Computed values

## LiEuLuS3 (C2/m)
DFT (r2SCAN) results
(ρλ)_max (worst transport axis): 578 ×10⁻¹⁶ Ω m²